At the SCAN level, GaLuIn$_{2}$O$_{6}$ (R3) (remark: doubtful: it includes the strain energy of another functional's geometry) shows an enthalpy of mixing ΔH$_{mix}$ from the R3 end members GaIn$_{3}$O$_{6}$ and GaLu$_{3}$O$_{6}$ of 8.738 meV per atom.